{"compound": "orthorhombic TiNiGe2", "space_group": "Pmn21, orthorhombic", "method": "DFT-PBEsol", "longest Ti bond length in the first coordination shell [Å]": 2.654}
{"compound": "Ti4CN3", "space_group": "C2/m", "system": "-0.8% uniaxial strain along [100]", "method": "DFT-PBEsol", "longest Ti bond length in the first coordination shell [Å]": 2.126, "avg. transverse strain ε_T [%]": 0.197}
{"compound": "orthorhombic ordered Zr0.5Ti0.5O2", "space_group": "Cmmm, orthorhombic", "system": "(100)-plane biaxial strain: -1.6%", "method": "DFT-PBEsol", "longest Ti bond length in the first coordination shell [Å]": 1.962, "strain component in the direction normal to (100) [%]": 0.767}
{"compound": "orthorhombic perovskite barium titanate", "method": "DFT-PBEsol", "longest Ti bond length in the first coordination shell [Å]": 2.167}
{"compound": "orthorhombic Ba3Ti2O7", "space_group": "Fmm2, orthorhombic", "method": "DFT-PBEsol", "longest Ti bond length in the first coordination shell [Å]": 2.080}
{"compound": "orthorhombic lithium orthotitanate", "space_group": "Cmcm, orthorhombic", "system": "-1% [001] uniaxial strain", "method": "DFT-PBE", "longest Ti bond length in the first coordination shell [Å]": 1.838, "avg. transverse strain ε_T [%]": 0.298}
{"compound": "orthorhombic titanium dioxide", "space_group": "Pnma, orthorhombic", "method": "DFT-PBEsol", "longest Ti bond length in the first coordination shell [Å]": 1.979}
{"compound": "FeB-type titanium monosilicide", "space_group": "Pnma, orthorhombic", "system": "+1% [001] uniaxial strain", "method": "DFT-PBE", "longest Ti bond length in the first coordination shell [Å]": 2.779, "avg. transverse strain ε_T [%]": -0.213}